DFT results

[r2SCAN+rVV10] Cu(N2)(AsF6) (P212121): hole self-trapping energy = 1.36 eV, depth of the self-trapped hole's level = 2.75 eV
[DFT (r2SCAN)] BaF2 (#189): hole self-trapping energy = 1.58 eV, depth of the self-trapped hole's level = 4.28 eV
[DFT (r2SCAN)] KLiCuPO4 (#145): hole self-trapping energy = 1.42 eV, depth of the self-trapped hole's level = 2.68 eV
[r2SCAN+rVV10] laurionite-type Ba(OH)I: hole self-trapping energy = 0.56 eV, depth of the self-trapped hole's level = 1.69 eV
[DFT (r2SCAN)] double perovskite Sr2AlTaO6 (#225): hole self-trapping energy = 0.22 eV, depth of the self-trapped hole's level = 0.96 eV
[DFT (r2SCAN)] ThB2O5 (#14): hole self-trapping energy = 0.60 eV, depth of the self-trapped hole's level = 2.04 eV
[DFT (r2SCAN)] Ge7Si3O20 (#65): hole self-trapping energy = 0.08 eV, depth of the self-trapped hole's level = 0.57 eV
[DFT (r2SCAN)] KNaGe2O5 (#14): hole self-trapping energy = 1.16 eV, depth of the self-trapped hole's level = 2.64 eV
[DFT (r2SCAN)] Bi(IO3)3 (P21/c): hole self-trapping energy = 0.54 eV, depth of the self-trapped hole's level = 1.97 eV
[r2SCAN+rVV10] CO2 (#167): hole self-trapping energy = 0.11 eV, depth of the self-trapped hole's level = 0.68 eV
[DFT (r2SCAN)] KLiS4 (C2/c): hole self-trapping energy = 0.36 eV, depth of the self-trapped hole's level = 1.09 eV
[r2SCAN+rVV10] (HBr)(HI) (Pmn21): hole self-trapping energy = 0.22 eV, depth of the self-trapped hole's level = 1.26 eV
[DFT (r2SCAN)] Sr2Ga2O5 (P21/c): hole self-trapping energy = 0.90 eV, depth of the self-trapped hole's level = 2.32 eV
[DFT (r2SCAN)] Li2Sr4(O2)5 (#14): hole self-trapping energy = 1.47 eV, depth of the self-trapped hole's level = 3.06 eV
[r2SCAN+rVV10] Cs2InGaF6 (#225): hole self-trapping energy = 1.43 eV, depth of the self-trapped hole's level = 2.99 eV
[DFT (r2SCAN)] BaPbMgTeO6 (#216): hole self-trapping energy = 0.57 eV, depth of the self-trapped hole's level = 1.75 eV